formula, symmetry, system, functional, remark, net spin magnetization integrated over the cell [Bohr magnetons], highest spin moment of any atom [Bohr magnetons]
rock-salt RbF, Fm-3m, "O substituting for F, 1 in 16", PBEsol, -, 1, 0.918
Ta2ScYO8, "P2, monoclinic", "neutral interstitial scandium, simulation box of 24 atoms", LDA, doubtful, 0.009, 0.001
LiBO2, P21/c, "N substituting for O (4-fold site), 1 in 16", r2SCAN, -, 1, 0.604
ordered Ge0.5Si2.5N4, "Pm, monoclinic", "carbon atom occupying a nitrogen lattice site (site 7 of 8), 12.5% C-doped", LDA, -, 0.981, 0.215